When Ti6AlSiC4 (space group P-6m2) is calculated with PBEsol, the electronic DOS in a window of about ±0.4 eV centered on the Fermi energy is 0.311 states/eV per atom.

We ran HSE06@PBE on a two-dimensional structure of InS (space group C2/m) (1 layer) and found that its IP is 6.2 eV.

When a neutral Mg vacancy in MgFeF4 (space group Cmmm) (24-atom cell, from the pure elements) is calculated with PBEsol (remark: doubtful), the E_form is 4.4 eV.

When a two-dimensional structure of Zr4Se4TeS3 is calculated with PBEsol (remark: doubtful: the cell and its end members may not have kept one structure), the enthalpy of mixing from the two-dimensional end members ZrSeTe and ZrSeS of the same structure type is 5.324 meV per atom.

When neutral Sn on the Si site (SnSi) in SnGe4Si (space group P3m1) (54-atom cell, from the pure elements) is calculated with vdW-DF-cx (remark: doubtful: it includes the strain energy of another functional's geometry), the E_form is -0.1 eV.

We ran PBEsol on the (100) face of Bi2NbVO8 (space group I-4m2) (7.4 Å film) and found that its surface energy is 0.3 J m-2.

We ran AM05 on the (010) face of Ba2LaNbO6 (space group C2/m) (9.2 Å film) and found that its CBM depth below vacuum is 2.4 eV.

When a sheet of Hf2ZrS4Te2 is calculated with PBE+rVV10L, the CBM depth below vacuum is 5.0 eV.